{"compound": "vertical CF/BiITe heterostructure of monolayers", "method": "HSE06 with r2SCAN's spin-orbit shift", "calculated lower sheet's gap [eV]": 1.17, "calculated upper sheet's gap [eV]": 4.91}
{"compound": "Pbcn BiVO4(001) on P63/mmc AgCoO2(0001)", "method": "r2SCAN+rVV10 with HSE06 band edges", "valence offset (film less substrate) [eV]": -2.09, "conduction offset (film less substrate) [eV]": -1.33}
{"compound": "AgMg (110) bonded to Al-ended Ti2AlN (0001)", "method": "r2SCAN+rVV10", "work of separation [J/m²]": 2.30, "work of adhesion (at most twice the metal's surface energy) [J/m²]": 2.18, "contact angle [degrees]": 0, "spacing [Å]": 2.26}
{"compound": "P-31m Ta2N (0001) on top of Cmcm SrSn (010)", "method": "r2SCAN+rVV10", "work of separation [J/m²]": 1.94, "shortest distance across [Å]": 2.98, "contact potential [eV]": 3.03}
{"compound": "P63/mmc Ti3SiC2(0001) on Pnma BaCO3(100)", "method": "r2SCAN+rVV10", "shortest distance across [Å]": 2.02, "interface dipole [eV]": 2.26}
{"compound": "Cu with Sn in solid solution", "method": "DFT (r2SCAN)", "slope of the stacking-fault energy [mJ/m² per at.%]": -6.55, "stacking-fault energy of the pure metal [mJ/m²]": 51.1, "volume added per dissolved atom [Å³]": 10.6}
{"compound": "P4_2/mnm MgF2 (101) on top of Fdd2 PtF4 (010)", "method": "r2SCAN+rVV10", "work of separation [J/m²]": 0.452, "shortest distance across [Å]": 1.96, "interface dipole [eV]": -3.60}
{"compound": "vertical SnSe/MoS2 heterostructure of monolayers", "method": "r2SCAN+rVV10 with HSE06 band edges", "remark": "this method failed a lab check: barrier for holes", "hole barrier from the lower sheet into the upper [eV]": -1.37}
{"compound": "Cmce LaOS (110)/P2_1/m V2O5 (001) heterojunction", "method": "r2SCAN+rVV10 with HSE06 band edges", "valence offset (film less substrate) [eV]": 2.43, "conduction offset (film less substrate) [eV]": 2.11}
{"compound": "Fm-3m Ca (100) on top of Fm-3m LiBr (100)", "method": "r2SCAN+rVV10", "shortest distance across [Å]": 3.00, "interface dipole [eV]": 0.462}
{"compound": "Pm-3m ZrRh3 (110) on top of Fm-3m Rb2O (110), lattice match 2", "method": "r2SCAN+rVV10", "remark": "this method failed a lab check: work of separation", "work of separation [J/m²]": 1.64}
{"compound": "F-43m ZnS (110)/Cmc2_1 K2Se3 (100) heterojunction, lattice match 2", "method": "r2SCAN+rVV10 with HSE06 band edges", "valence offset (film less substrate) [eV]": -0.495, "conduction offset (film less substrate) [eV]": 1.43}
{"compound": "PbI2 on PbFI", "method": "r2SCAN+rVV10", "binding energy [meV/Å²]": 8.67, "spacing [Å]": 3.78, "interface dipole [eV]": -0.00501}
{"compound": "P6_3/mmc PtSb (10-11) on top of Immm K2PtS2 (011)", "method": "r2SCAN+rVV10", "shortest distance across [Å]": 2.37, "interface dipole [eV]": 2.40}
{"compound": "F-43m InP (110) on top of C2/m Ga2O3 (100), lattice match 2", "method": "r2SCAN+rVV10", "work of separation [J/m²]": 0.431, "shortest distance across [Å]": 2.32, "interface dipole [eV]": -0.296}
{"compound": "Fddd SrN6(011) on I-42d CuInSe2(110)", "method": "r2SCAN+rVV10 with HSE06 band edges", "valence offset (film less substrate) [eV]": -2.21, "conduction offset (film less substrate) [eV]": 1.97}